DFT results

Q: What does DFT-PBE give for Ba3Zr2S7 in P42/mnm?
A: The formation enthalpy is -1.9 eV atom⁻¹.